Computed values

TaZr in P-3m1 by EAM (force field) (remark: doubtful: it relaxed to a cell whose proportions differ from the given one's by over 8%) → shear modulus (Hill average) 18.80 GPa, Young's modulus (Hill average) 53.38 GPa, elastic constant C11 131.9 GPa, elastic constant C12 116.9 GPa, elastic constant C13 77.56 GPa, elastic constant C33 191.0 GPa
CuNi$_2$Co in Cmmm by EAM (force field) → shear modulus (Hill average) 75.64 GPa, Young's modulus (Hill average) 197.3 GPa, Poisson's ratio (Hill average) 0.304, longitudinal speed of sound in a polycrystal 5.493 km/s, transverse speed of sound in a polycrystal 2.913 km/s, elastic Debye temperature 433.6 K